Computed values

## MnSe [Pmm2], Ag substituting for Mn (7-fold site), 1 in 12
PBEsol+DMFT results
max. long-lived d moment (PM state): 4.754 Bohr magnetons
largest instantaneous d-shell magnetic moment: 4.781 Bohr magnetons

## YFeCrSi2 [I-4m2, tetragonal]
PBEsol+DMFT results
max. long-lived d moment (PM state): 1.864 Bohr magnetons
largest instantaneous d-shell magnetic moment: 2.619 Bohr magnetons

## W3Al8, (100)-cut slab, film thickness ca. 13 Å, Miller indices {320} in the underlying tetragonal lattice, Co substitution at the outermost Al positions
PBEsol+DMFT results
max. long-lived d moment (PM state): 0.734 Bohr magnetons
largest instantaneous d-shell magnetic moment: 1.502 Bohr magnetons
mass enhancement m*/m: 1.393

## AlB2-type manganese diboride, point defect Ge_Mn, 1 out of 8
PBEsol+DMFT results
remark: not the ground state
max. long-lived d moment (PM state): 2.699 Bohr magnetons
largest instantaneous d-shell magnetic moment: 3.116 Bohr magnetons

## TiFe2Ir [F-43m, cubic]
PBEsol+DMFT results
max. long-lived d moment (PM state): 2.635 Bohr magnetons
largest instantaneous d-shell magnetic moment: 2.841 Bohr magnetons

## Ba2HfFeO6 [Fm-3m, cubic], point defect Hf_Ba^×, 30-atom host supercell
PBEsol+DMFT results
max. long-lived d moment (PM state): 4.700 Bohr magnetons
largest instantaneous d-shell magnetic moment: 4.728 Bohr magnetons

## CrHfCN [Cm, monoclinic], point defect V_C^×, 32-atom host supercell
PBEsol+DMFT results
max. long-lived d moment (PM state): 2.935 Bohr magnetons
largest instantaneous d-shell magnetic moment: 3.256 Bohr magnetons

## LuScFe4C4 [F222, orthorhombic]
PBEsol+DMFT results
max. long-lived d moment (PM state): 0.167 Bohr magnetons
largest instantaneous d-shell magnetic moment: 1.693 Bohr magnetons
mass enhancement m*/m: 1.207

## BaCuSO [Pmmm, orthorhombic]
PBEsol+DMFT results
max. long-lived d moment (PM state): 0.007 Bohr magnetons
largest instantaneous d-shell magnetic moment: 0.367 Bohr magnetons
mass enhancement m*/m: 1.001

## Ta4MoS10 [R3m, rhombohedral]
PBEsol+DMFT results
max. long-lived d moment (PM state): 0.000 Bohr magnetons
largest instantaneous d-shell magnetic moment: 1.747 Bohr magnetons

## CrMoAs2 [Pmc2_1, orthorhombic], (110) surface, d_slab = 11.6 Å
PBEsol+DMFT results
max. long-lived d moment (PM state): 2.000 Bohr magnetons
largest instantaneous d-shell magnetic moment: 2.698 Bohr magnetons

## Hf3Ti7Ga3Sb3 [P-62m]
PBEsol+DMFT results
max. long-lived d moment (PM state): 0.225 Bohr magnetons
largest instantaneous d-shell magnetic moment: 1.658 Bohr magnetons

## Ba2NbO4 [I4/mmm, tetragonal], (001) surface, d_slab = 13.2 Å
PBEsol+DMFT results
max. long-lived d moment (PM state): 0.320 Bohr magnetons
largest instantaneous d-shell magnetic moment: 1.467 Bohr magnetons
mass enhancement m*/m: 1.295

## ScMnRuSi2 [I-4m2, tetragonal]
PBEsol+DMFT results
max. long-lived d moment (PM state): 2.591 Bohr magnetons
largest instantaneous d-shell magnetic moment: 2.966 Bohr magnetons

## D03 Fe3Ge, point defect Ag_Fe (next to 4 Fe and 4 Ge), doped with 16.7% silver
PBEsol+DMFT results
max. long-lived d moment (PM state): 2.302 Bohr magnetons
largest instantaneous d-shell magnetic moment: 2.576 Bohr magnetons

## TiVO4 [P2_1/m, monoclinic], (010) surface, d_slab = 7.3 Å
PBEsol+DMFT results
max. long-lived d moment (PM state): 1.897 Bohr magnetons
largest instantaneous d-shell magnetic moment: 2.162 Bohr magnetons

## MgRh2In [Fm-3m, cubic], point defect Pt_Rh, 1 out of 16
PBEsol+DMFT results
max. long-lived d moment (PM state): 0.064 Bohr magnetons
largest instantaneous d-shell magnetic moment: 1.086 Bohr magnetons

## Ba2MoO4 [I4/mmm, tetragonal]
PBEsol+DMFT results
max. long-lived d moment (PM state): 1.024 Bohr magnetons
largest instantaneous d-shell magnetic moment: 1.917 Bohr magnetons
mass enhancement m*/m: 2.217

## MnFe2Si [Fm-3m], Cr substituting for Mn, 1 in 8
PBEsol+DMFT results
max. long-lived d moment (PM state): 2.703 Bohr magnetons
largest instantaneous d-shell magnetic moment: 3.042 Bohr magnetons

## Nb24Te7Br [Pmmm, orthorhombic], intermediate pair
PBEsol+DMFT results
max. long-lived d moment (PM state): 0.102 Bohr magnetons
largest instantaneous d-shell magnetic moment: 1.743 Bohr magnetons

## FeIr6Pt [P4/mmm], neutral Fe vacancy, 32-atom cell
PBEsol+DMFT results
max. long-lived d moment (PM state): 1.703 Bohr magnetons
largest instantaneous d-shell magnetic moment: 2.371 Bohr magnetons

## α-molybdenum diboride [P6/mmm, hexagonal]
PBEsol+DMFT results
max. long-lived d moment (PM state): 0.158 Bohr magnetons
largest instantaneous d-shell magnetic moment: 1.745 Bohr magnetons

## K2NiF4-type potassium tetrafluorocobaltate(II) [I4/mmm, tetragonal], (001) surface, d_slab = 13.0 Å
PBEsol+DMFT results
max. long-lived d moment (PM state): 2.923 Bohr magnetons
largest instantaneous d-shell magnetic moment: 2.936 Bohr magnetons

## Ca2FePbO6 [P2_1/c, monoclinic], point defect Na_Ca, 1 out of 8
PBEsol+DMFT results
remark: not the ground state
max. long-lived d moment (PM state): 3.775 Bohr magnetons
largest instantaneous d-shell magnetic moment: 3.910 Bohr magnetons

## Mg14MnBi [P-6m2, hexagonal], point defect Mn_Mg^× (next to 12 Mg), 32-atom host supercell
PBEsol+DMFT results
max. long-lived d moment (PM state): 3.604 Bohr magnetons
largest instantaneous d-shell magnetic moment: 3.690 Bohr magnetons

## IrCo10Ni3 [P3m1, trigonal]
PBEsol+DMFT results
max. long-lived d moment (PM state): 1.022 Bohr magnetons
largest instantaneous d-shell magnetic moment: 1.694 Bohr magnetons

## Fe2CoPd8 [C2/m, monoclinic]
PBEsol+DMFT results
max. long-lived d moment (PM state): 2.959 Bohr magnetons
largest instantaneous d-shell magnetic moment: 3.074 Bohr magnetons

## Ca2CoPt3Si4 [P-4m2], neutral Si vacancy (site 1 of 3), 30-atom cell
PBEsol+DMFT results
max. long-lived d moment (PM state): 0.428 Bohr magnetons
largest instantaneous d-shell magnetic moment: 1.423 Bohr magnetons

## Sr3Ti2RhO9 [P-3m1, trigonal], point defect Fe_Ti, 1 out of 6
PBEsol+DMFT results
remark: doubtful: the result may owe much to the strain of another method's geometry
max. long-lived d moment (PM state): 2.954 Bohr magnetons
largest instantaneous d-shell magnetic moment: 3.192 Bohr magnetons

## CaNi2SiAs [I4mm, tetragonal], point defect P_As, 1 out of 5
PBEsol+DMFT results
max. long-lived d moment (PM state): 0.066 Bohr magnetons
largest instantaneous d-shell magnetic moment: 0.963 Bohr magnetons

## Mn3FeIr12 [Im-3m]
PBEsol+DMFT results
max. long-lived d moment (PM state): 1.491 Bohr magnetons
largest instantaneous d-shell magnetic moment: 2.510 Bohr magnetons
mass enhancement m*/m: 1.953

## TaRuGe [P-6m2]
PBEsol+DMFT results
max. long-lived d moment (PM state): 0.039 Bohr magnetons
largest instantaneous d-shell magnetic moment: 1.478 Bohr magnetons
mass enhancement m*/m: 1.056